crystal	symmetry	case	theory	remark	result
rhombohedral CaZrN₂	R-3m	P2/m ordering, 50% unlike pairs	DD-r²SCANH	-	calculated electronic band gap 1.51 eV
MnH2	I4/mmm	at 5 GPa	PBEsol+DMFT	not the ground state	calculated electronic band gap 0.00 eV
NbW2Ge2Si4	Fmm2	-0.75% uniaxial strain along [010]	r2SCAN	-	DOS within ~0.2 eV of EF 0.270 states/eV per atom; strain-induced change in total energy 1.104 meV per atom; applied uniaxial stress (σ > 0 for tension) -3.375 GPa
C20H13Br2P	P-1	-	rVV10	doubtful	directional harmonic mean hole mass ⟨1/mh*⟩⁻¹ 7.357 m_e
Mg3Nb2O8	C2/m	-	WC	doubtful: it includes the strain energy of another functional's geometry	formation energy from the elements -2.75 eV/atom
trigonal Zr₆C	P-31m	-	HSEsol	-	DOS within ~0.2 eV of EF 0.504 states/eV per atom; modulus of rigidity (Hill average) 65.17 GPa; Young's modulus (Voigt–Reuss–Hill average) 163.5 GPa; elastic constant C11 201.5 GPa; elastic constant C12 64.47 GPa; elastic constant C13 65.82 GPa
monoclinic Hf₂PtNi	P2₁/m	-	PET-OMat-S (machine-learned potential)	-	formation energy from the elements -0.83 eV/atom
trigonal MgCd₂Zn₃S₆	P3m1	+2% biaxial (11-20) strain at constant perpendicular cell length	PBEsol	-	directional harmonic mean hole mass ⟨1/mh*⟩⁻¹ 0.509 m_e; strain-induced change in total energy 7.502 meV per atom; average of the two in-plane principal stresses (tension taken as positive) 2.919 GPa
VO2	Pbcn	-	SCAN+rVV10	-	DOS within ~0.4 eV of EF 0.299 states/eV per atom; degree of spin polarisation around EF 99.94 %; maximum local spin moment 1.131 μB
BaPt2B2	I4/mmm	-	MS2	-	calculated electronic band gap 0.00 eV
HfCuSi	Pnma	-	SevenNet-0 (machine-learned potential)	-	formation energy from the elements -0.61 eV/atom
GaB4AsSb4	Cm	-2.4% biaxial strain in the (001) plane	mBEEF	-	calculated electronic band gap 0.00 eV
LiCd3Ta2Pd18	I4mm	-	r2SCAN	-	formation energy from the elements -0.39 eV/atom
trigonal BaBiAsO₆	P312	-	PBEsol	-	frequency of the lowest Γ-point optical mode (negative values denote imaginary frequencies) 89.28 cm⁻¹; average electronic part of the relative permittivity 4.230; directionally averaged long-wavelength refractive index 2.057
Hf3TiO2	C2/m	-	r²SCAN+D3(BJ)	doubtful: it includes the strain energy of another functional's geometry	formation energy from the elements -1.91 eV/atom
L12 ScPd3	Pm-3m	-	PBEsol	-	formation energy from the elements -0.85 eV/atom